formula; symmetry; case; method; remark; result
tetragonal lithium tetrabromopalladate; P4/mmm, No. 123; -; GGA-PBE; -; m_h* (harmonic average over directions) 1.791 m_0
orthorhombic WMoO6; Cmm2, No. 35; -; vdW-DF-cx; doubtful; m_h* (harmonic average over directions) 1.703 m_0
chalcopyrite zinc silicon diarsenide; -; -; PBEsol+U; -; m_h* (harmonic average over directions) 0.166 m_0
tetragonal Na2Li3F5; I4/mmm, No. 139; (001)-plane biaxial strain: -3%; GGA-PBE; doubtful; m_h* (harmonic average over directions) 3.213 m_0
tetragonal CdMgZn2Se4; P-42m, No. 111; -; PBE+D3(BJ); -; m_h* (harmonic average over directions) 0.272 m_0
cubic Li6MgCl8; Fm-3m, No. 225; -; GGA-PBE; -; m_h* (harmonic average over directions) 1.130 m_0
Pb3Hf2SnO9; Pm; -; GGA-PBEsol; doubtful: it relaxed to a cell whose proportions differ from the given one's by over 8%; m_h* (harmonic average over directions) 0.742 m_0
LuNbO4; P-4m2; -; r²SCAN; -; m_h* (harmonic average over directions) 1.530 m_0
SrMgCl4; Cmc21; -; GGA-PBE; doubtful; m_h* (harmonic average over directions) 2.737 m_0
monoclinic Pb2TeS5; C2/c, No. 15; -; GGA-PBE; -; m_h* (harmonic average over directions) 0.431 m_0
SnPbSeTe; Pmn21; at 1.5 GPa; GGA-PBE; -; m_h* (harmonic average over directions) 0.219 m_0
tetragonal CsKPb2Cl6; P4/mmm, No. 123; -; GGA-PBEsol; -; m_h* (harmonic average over directions) 0.177 m_0
monoclinic Y2Al3BN6; Cm, No. 8; -; r²SCAN; doubtful; m_h* (harmonic average over directions) 3.382 m_0
triclinic In2Ge4O11; P-1, No. 2; -; rev-vdW-DF2; doubtful; m_h* (harmonic average over directions) 6.029 m_0
rhombohedral InAlAsCl; R3m, No. 160; -; optB88-vdW; -; m_h* (harmonic average over directions) 0.831 m_0
tetragonal Ba2SrHf3O9; P4/mmm, No. 123; -; PBEsol+U; doubtful; m_h* (harmonic average over directions) 1.248 m_0
CsZnF3; Pm-3m; -; SCAN; doubtful; m_h* (harmonic average over directions) 1.220 m_0
SiO2; P1; -2% biaxial strain in the (001) plane; DFT-LDA; doubtful; m_h* (harmonic average over directions) 5.721 m_0
orthorhombic ZrSi2O6; C222, No. 21; shear strain of +3% between the [001] and [100] directions; GGA-PBE; doubtful; m_h* (harmonic average over directions) 3.106 m_0
rhombohedral AlGa3O6; R3, No. 146; -; PBE+D3; -; m_h* (harmonic average over directions) 1.528 m_0
BaSnTi2O6; P4/mmm; -; GGA-PBEsol; doubtful; m_h* (harmonic average over directions) 0.826 m_0
monoclinic Cu2Ga2SSe3; C2, No. 5; -; GGA-PBEsol; -; m_h* (harmonic average over directions) 0.134 m_0
trigonal SnSiC2; P3m1, No. 156; -; DFT-LDA; -; "m_h* (harmonic average over directions) 0.577 m_0; Hill-averaged shear modulus G_H 135.3 GPa; polycrystalline Young's modulus (Hill) 324.4 GPa; C11 378.0 GPa; C12 95.33 GPa"
MoWTe4; P-6m2; -; rev-vdW-DF2; doubtful; m_h* (harmonic average over directions) 1.431 m_0